Simulation summary

Task: estimate the LAK on r²SCAN geometries result for a Ga atom (bonded to 4 O; 3.90 Å from the defect) at an O vacancy holding two H (charge +2; as one H on metal and a hydroxyl; the missing O was bonded to 3 Ga; nearest metals Ga at 1.8 Å, Ga at 1.9 Å, Ga at 2.3 Å, Ga at 3.0 Å and Ga at 3.7 Å) in amorphous Ga2O3 (remark: such values missed their lab check; a learned potential made the glass).
Answer: ⁷¹Ga quadrupole coupling constant (C_Q) 19.7 MHz